DFT results

With r2SCAN shifted to the HSE06 gap, we obtain for Cu2Mg3Si4O14 in C2/c a theoretical optical absorption onset relative to E_g of 0.06 eV, a lowest photon energy with direct absorption coefficient α_dir ≥ 10 μm⁻¹ of 2.98 eV, a direct optical absorption coefficient α at λ = 589 nm of 0.00 per μm and an ideal solar cell efficiency η (thickness L = 0.5 μm, direct absorption) of 14.7 %. Calculations on SrYCuTe3 in Pnma with r2SCAN+rVV10 shifted to the HSE06 gap yield a theoretical optical absorption onset relative to E_g of 0.60 eV, a lowest photon energy with direct absorption coefficient α_dir ≥ 10 μm⁻¹ of 2.90 eV, a direct optical absorption coefficient α at λ = 589 nm of 2.1 per μm and an ideal solar cell efficiency η (thickness L = 0.5 μm, direct absorption) of 17.8 %.